Task: estimate the RPA@r²SCAN result for Cd3HgO4 in Pm-3m.
Answer: mixing energy relative to CdO and HgO in the Fm-3m structure 10.59 meV per atom